| Crystal | Case | Theory | Remark | Solute segregation energy, referenced to a substitutional site in bulk Ru (negative values favour segregation) [eV] |
|---|---|---|---|---|
| Ti in hcp Ru at the symmetric tilt grain boundary with boundary plane (20-21) and rotation axis [1-210] | most open Ru substitutional site, solute coverage 1/0.72 nm⁻² | r²SCAN | this method missed its lab check | -0.49 |